{"formula": "Al2SiTe", "sg": "I-42d, no. 122", "xc": "r2SCAN+rVV10", "remark": "without LO-TO splitting", "highest Γ-point phonon frequency [cm-1]": 473}